Calculated properties

| compound | space group | theory | volume [Å³ per atom] |
|---|---|---|---|
| RbTaF6 | P63/mmc | r2SCAN | 26.3 |
| monoclinic Ca2LuF7 | C2/c | r2SCAN | 12.4 |